Calculated properties

- KBC (P-6m2, hexagonal): GGA-PBEsol (remark: without LO-TO splitting) top zone-centre optical mode 968 cm^-1
- Ti<sub>5</sub>Ru<sub>4</sub>Al (P4/mmm, tetragonal): r²SCAN average volume per atom 14.7 Å3/atom
- AgAlSTe (I212121): r²SCAN average volume per atom 25.6 Å3/atom
- La<sub>2</sub>Ru<sub>3</sub>Fe (R-3m, rhombohedral): r²SCAN magnetic moment per atom 0.67 μB/atom
- Rb<sub>2</sub>PtH<sub>4</sub> (I4/mmm, tetragonal): r²SCAN average volume per atom 20.8 Å3/atom
- AuPS<sub>2</sub> (Cm, monoclinic), +1.6% strain applied along the [001] axis: r2SCAN+D3(BJ) (remark: without LO-TO splitting) top zone-centre optical mode 676 cm^-1
- Al<sub>4</sub>NSb<sub>3</sub> (I-42m, tetragonal), +4.5% strain applied along the [110] axis: HSE03+SOC theoretical minimum direct band gap 0.522 eV, strain energy 13.68 meV atom⁻¹, tension-positive uniaxial stress 4.125 GPa
- Ga<sub>3</sub>Al<sub>3</sub>P<sub>4</sub>As<sub>2</sub> (P3m1, trigonal): r²SCAN theoretical minimum direct band gap 1.965 eV
- ordered Mg<sub>0.25</sub>Cd<sub>0.75</sub>S (P3m1, trigonal), +1.5% strain applied along the [0001] axis: GGA-PBEsol theoretical bandgap energy 1.38 eV
- Y<sub>2</sub>ZrN<sub>3</sub> (P-3m1, trigonal): MS-B86bl formation enthalpy -1.68 eV atom⁻¹
- ordered Ge<sub>0.5</sub>Sn<sub>0.5</sub>STe (P3m1, trigonal), in the unit cell of TiSnS<sub>2</sub>Te<sub>2</sub>: r2SCAN+D3(BJ) lowest zone-center optical phonon frequency (negative if imaginary) 21.42 cm^-1
- Hf<sub>2</sub>PdIr (Fm-3m, cubic), in the unit cell of Hf<sub>2</sub>MnIr: r2SCAN-L average DOS within approximately ±0.2 eV of the Fermi level 0.731 states/eV per atom
- Mo2IrRh (I4/mmm): DFT-LDA average DOS within approximately ±0.2 eV of the Fermi level 0.513 states/eV per atom, mean magnitude of the group velocity on the Fermi surface 7.219 10⁵ m/s
- ordered CdSn<sub>0.5</sub>Si<sub>0.5</sub>As<sub>2</sub> (I-42m, tetragonal), uniaxial strain ∥ [100]: +3.6%, transverse dimensions constant: r2SCAN+SOC average DOS within approximately ±0.2 eV of the Fermi level 0.065 states/eV per atom
- CeHI<sub>2</sub> (P6<sub>3</sub>/mmc, hexagonal): DFT-LDA average volume per atom 26.6 Å3/atom
- NbCu2 (I4/mmm): r²SCAN average volume per atom 13.7 Å3/atom